BEEF-vdW on rescaled rev-vdW-DF2 geometries gives subsurface S interstitial at the Si-terminated TaSi2(10-12) surface (1.0 S atoms/nm², lowest-energy site 2.15–4.3 Å below the surface) (remark: the same calculation in rev-vdW-DF2 missed its lab check on pure metals; a host atom moved far off its site; metastable, as a structure with a displaced host atom lies over 1 eV lower) an absorption energy (S taken from gaseous H2S minus H2, negative if exothermic) of 4.58 eV and an energy relative to S on the surface of 6.64 eV.

rev-vdW-DF2 predicts that S absorbed interstitially just under the Si-terminated (112) surface of WSi2 (tetragonal) (1.2 sulfur atoms per nm², in the most stable of the sites lying up to 2.15 Å under the surface) (remark: this method missed its lab check on pure metals; metastable, as a structure with a displaced host atom lies over 1 eV lower) has an absorption energy (S taken from gaseous H2S minus H2, negative if exothermic) of 3.69 eV and an energy relative to S on the surface of 5.08 eV.